Calculated properties

When rhombohedral C2N2VZr3 in No. 166 is calculated with GGA-PBEsol (remark: not the ground state; doubtful), the lowest zone-centre optic mode frequency (negative when imaginary) is 131.0 cm-1. When tetragonal NbSn2 in No. 140 is calculated with r²SCAN, the lowest zone-centre optic mode frequency (negative when imaginary) is 84.49 cm-1. When cubic Ba2FeH6 in No. 225 is calculated with WC, the lowest zone-centre optic mode frequency (negative when imaginary) is 103.8 cm-1. We ran r²SCAN on rhombohedral BiNa2O6Ta in No. 146 and found that its lowest zone-centre optic mode frequency (negative when imaginary) is 61.41 cm-1, its average high-frequency dielectric constant is 5.098, its directionally averaged long-wavelength refractive index is 2.258 and its birefringence n_∥ − n_⊥ relative to the optic axis is 0.027.